Calculated properties

Task: estimate the r2SCAN molecular dynamics result for the recoil ejection of HfF from the surface of (001)-oriented fluorinated monoclinic HfO₂ with 7.6 bridging F per nm², then modified by 5.7 exchanges per nm² of O for 2 F (outward normal recoil of the entire HfF group, E = 7.658 eV (2 Hf-O + 5 Hf-F bonds to the substrate, Hf depth 1.61 Å from the topmost atom), 1.06 nm² lateral cell, 0 K, 1 trajectory, ejected fragment = kicked atoms + ligands carried along − any that split off) (remark: may be off, as the trajectory didn't conserve energy well).
Answer: force pulling the departing fragment back (at 20.04 fs) 3.39 eV/Å, force pulling the departing fragment back (at 41.04 fs) 3.14 eV/Å, force pulling the departing fragment back (at 65.04 fs) 2.50 eV/Å, force pulling the departing fragment back (at 98.04 fs) 2.76 eV/Å, force pulling the departing fragment back (at 137.04 fs) 1.00 eV/Å and force pulling the departing fragment back (at 188.04 fs) 1.33 eV/Å